We ran r²SCAN+rVV10 on R-3m PdCoO2(01-12) on P63/mmc NiSb(10-11) and found that its W_sep is 1.86 J/m2, its minimum interfacial distance is 1.84 Å and its contact potential difference Φ(film) − Φ(substrate) is 0.51 eV. When ZnO(000-1) with an AgZn overlayer is calculated with r²SCAN, the interfacial energy per unit area (γ_int) is 1.18 J/m2. When tetragonal TaNi2(001)/cubic MgO(100) is calculated with r²SCAN+rVV10, the minimum interfacial distance is 2.10 Å and the interface dipole Δ is 2.38 eV. We ran r²SCAN+rVV10 on tetragonal Pt2Si(112)/cubic BAs(110) and found that its minimum interfacial distance is 2.11 Å and its interface dipole Δ is 0.33 eV.